Calculated properties

compound  case  functional  remark  result
hydroxylated MgO(111), 13.1 bridging OH/nm²  reaction O-Mg(C5H5)* + H2O → O-Mg(OH)* + CpH (co-reactant's ligand exchange; following O-H* + MgCp2 → O-Mg(C5H5)* + CpH; the grafted Mg is bonded to one O and two OH of the surface), surface cell area 0.91 nm²  rev-vdW-DF2//r2SCAN+rVV10  r2SCAN+rVV10 missed its lab check on barriers; a lower path may exist  barrier height referenced to the adsorbed state 0.91 eV; ΔE‡ measured from the infinitely separated reactants 0.20 eV; E<sub>a</sub>,rev (from adsorbed products) 0.24 eV; overall energy barrier including desorption (largest rise from any state to a later one) 0.92 eV
amorphous SiO<sub>2</sub> with 4.1 OH/nm²  reaction C6H15OSi* + H* → C6H16OSi at a full inhibitor layer of (tert-butyl)(dimethylamino)dimethylsilane (bound by SiMe2(tBu)(NMe2) + H* → SiC6H15* + C2H7N; 2.1 per nm²), 1.45 nm² surface unit cell  HSE06-D3(BJ)//r2SCAN+rVV10  r2SCAN+rVV10 missed its lab check on layers' densities and losses; one patch of a glass that a learned potential made; the products lie above the transition state; the slab has a lower form  barrier height 1.42 eV
H-saturated Si(100)-(2×1) dimer surface, one H per dimer atom  reaction Si-H* + Si(nPr)(OMe)3 → Si-Si(nPr)(OMe)2* + MeOH (ligand exchange on a hydrogen-ended surface), surface cell area 1.18 nm²  r2SCAN+rVV10  not checked against measurements  barrier height referenced to the adsorbed state 1.87 eV; ΔE‡ measured from the infinitely separated reactants 1.38 eV; E<sub>a</sub>,rev (from adsorbed products) 1.09 eV; overall energy barrier including desorption (largest rise from any state to a later one) 1.87 eV
clean Mo(110)  reaction SiMe3(NEt2) → SiMe3* + NEt2* (SiMe3(NEt2) = (diethylamino)trimethylsilane), 1.12 nm² surface unit cell  optB88-vdW//r2SCAN+rVV10  r2SCAN+rVV10 missed its lab check on barriers  surface reaction barrier starting from the adsorbed state 0.83 eV; transition-state level, with the zero of energy at the separated reactants -0.21 eV
a-Si<sub>3</sub>N<sub>4</sub> slab terminated by NH<sub>2</sub> (4.3 nm⁻²) and NH (4.3 nm⁻²)  reaction N-[C4H8O]* + Hf(NEtMe)4 → N-Hf(NEtMe)3* + [C4H8O]NEtMe* (Hf(NEtMe)4 = tetrakis(ethylmethylamido)hafnium) at a full inhibitor layer of butanal (bound by butanal → C4H8O*; 0.9 per nm²), 1.16 nm² surface unit cell  rev-vdW-DF2//r2SCAN+rVV10  not checked against measurements; an unconfirmed saddle; crowded by its periodic images; its edge-sharing tetrahedra may be unusually reactive; one patch of a glass that a learned potential made; the slab has a lower form  surface reaction barrier starting from the adsorbed state 2.64 eV
otherwise chlorine-terminated Si(001) 2x1 surface  reaction C2H4(g) → C2H4* (addition to dangling bonds; one C atom bonds to each site) at the two atoms of one dimer (bare Ge and bare Ge), surface cell area 2.36 nm²  RPBE//r2SCAN+rVV10  r2SCAN+rVV10 missed its lab check on barriers  barrier height referenced to the adsorbed state 0.20 eV; ΔE‡ measured from the infinitely separated reactants 0.00 eV; reverse barrier 0.86 eV
a-Y<sub>2</sub>Si<sub>2</sub>O<sub>7</sub>  reaction Y-O + H2O → Y-OH + H-O of one molecule with one Y-O bond, at one representative 2.37 Å Y–O bond, attacked Y coordinated by 7 O, leaving O by 1 Si and 2 Y at 87° and 129° to that bond  PBE0-D3(BJ) on r2SCAN+rVV10 geometries  barely checked against measurements; a learned potential made the glass; other bonds change too; probably about 0.2 eV too low, to judge by coupled cluster on molecules; the search is unsure in glasses with a metal; next to no barrier is left with zero-point energy; the attacked bond doesn't fully break  activation energy relative to the molecule's lowest-energy state next to the bond 0.07 eV
amorphous Al<sub>2</sub>O<sub>3</sub> with 7.2 OH/nm²  reaction O-H* + Hf(MeCp)2Me(OMe) → O-Hf(MeCp)2(OMe)* + CH4 (Hf(MeCp)2Me(OMe) = methoxo(methyl)bis(methylcyclopentadienyl)hafnium), 2.22 nm² surface unit cell  HSE06-D3(BJ)//r2SCAN+rVV10  r2SCAN+rVV10 missed its lab check on barriers; includes a rearrangement of the surface; one patch of a glass that a learned potential made; the slab has a lower form  surface reaction barrier starting from the adsorbed state 0.71 eV
clean W(110)  reaction MoO2Cl2 → MoO2Cl* + Cl* (dissociative adsorption), surface cell area 1.13 nm²  r2SCAN+rVV10  this method missed its lab check on barriers; a lower path may exist; no saddle was found  reaction barrier referenced to the starting point of the path 0.00 eV
bare Cu(111)  reaction C11H19O2* + H2 → Hthd + H* at a full inhibitor layer of 2,2,6,6-tetramethyl-3,5-heptanedione (enol) (bound by Hthd → C11H19O2* + ½ H2; 1.3 per nm²), 1.48 nm² cell  optB88-vdW//r2SCAN+rVV10  r2SCAN+rVV10 missed its lab check on layers' densities and losses  surface reaction barrier starting from the adsorbed state 0.38 eV; transition-state level, with the zero of energy at the separated reactants 0.40 eV; reaction energy to the adsorbed products, relative to the separated reactants -0.76 eV; E(separated products) − E(separated reactants) 0.53 eV; ΔE<sub>des</sub> (gaseous product) 1.28 eV
amorphous InGaZnO4 with 6.9 OH per nm²  reaction O-H* + O-AlCl2* → (O)2AlCl* + HCl (later ligand exchange; following O-H* + AlCl3 → O-AlCl2* + HCl; the grafted Al is bonded to one O and one OH of the surface), 1.16 nm² cell  rev-vdW-DF2//r2SCAN+rVV10  r2SCAN+rVV10 missed its lab check on barriers; may be largely strain; one patch of a glass that a learned potential made; the products lie above the transition state; the saddle covers only part of the step  forward activation energy 1.03 eV
bare Si(001)-2×1 surface with one C atom occupying the closest equivalent top-layer position that has no bond to the site  reaction SiH4(g) → SiH3* + H* (dissociative adsorption) at the two atoms of one dimer (bare Si and bare Si), surface cell area 2.36 nm²  r2SCAN+rVV10  this method missed its lab check on barriers  barrier height referenced to the adsorbed state 0.18 eV; ΔE‡ measured from the infinitely separated reactants -0.21 eV; reverse barrier 2.09 eV
amorphous HfO<sub>2</sub> with 6.7 OH/nm²  reaction Hthd → thd* + H* (by O-H scission; Hthd = 2,2,6,6-tetramethyl-3,5-heptanedione (enol)), 2.39 nm² surface unit cell  r2SCAN+rVV10  this method missed its lab check on barriers; a lower path may exist; an unconfirmed saddle; one patch of a glass that a learned potential made; other bonds change too  surface reaction barrier starting from the adsorbed state 0.00 eV; transition-state level, with the zero of energy at the separated reactants -1.70 eV
Ge(100)-(2×1), with one F on each dimer atom  etch step (*Ge)2GeF2 + HF(g) → (*Ge)GeF3 + *GeH (HF breaking the Ge-Ge back bond; once the site has reacted with 1 F2), 1.28 nm² cell  HSE06-D3(BJ)//r2SCAN+rVV10 with a ωB97M-V cluster correction  r2SCAN+rVV10 missed its lab check on barriers  E<sub>act</sub> (adsorbed reactants → TS) 1.83 eV; transition-state energy minus the sum of the isolated reactant energies 1.34 eV; reverse barrier 1.35 eV
bare TiN(100)  reaction [C4H9O3P]H* + Ru(EtCp)2 → [C4H9O3P]Ru(EtCp)* + EtCpH (Ru(EtCp)2 = bis(ethylcyclopentadienyl)ruthenium) at a full inhibitor layer of butylphosphonic acid (bound by BuPO3H2 → PC4H10O3* + ½ H2; 5.6 per nm²), 1.78 nm² cell  rev-vdW-DF2//r2SCAN+rVV10  not checked against measurements; from a constrained structure, not a true saddle; its electronic state is in doubt  surface reaction barrier starting from the adsorbed state 9.50 eV
bare InP(110)  reaction MoO2Cl2 → MoO2Cl* + Cl* (dissociative adsorption), 1.47 nm² cell  HSE06-D3(BJ)//r2SCAN+rVV10  r2SCAN+rVV10 missed its lab check on barriers  barrier height referenced to the adsorbed state 0.06 eV; ΔE‡ measured from the infinitely separated reactants -1.70 eV; reverse barrier 0.46 eV